According to HSE06, gallium replacing aluminum (Ga<sub>Al</sub>) in Ca<sub>2</sub>Cu<sub>4</sub>Zn<sub>3</sub>Al [P-4m2] (1 in 4) (remark: doubtful: the cells may differ in a second way, such as a distortion that only some of them made, so their differences needn't come from the stated change) has a density of states N(E) averaged over approximately E<sub>F</sub> ± 0.4 eV of 0.374 states/eV per atom.

According to r2SCAN, N substituting for S (site 1 of 3) in In6Se3S5 [R3m] (1 in 10) has a density of states N(E) averaged over approximately E<sub>F</sub> ± 0.4 eV of 0.144 states/eV per atom.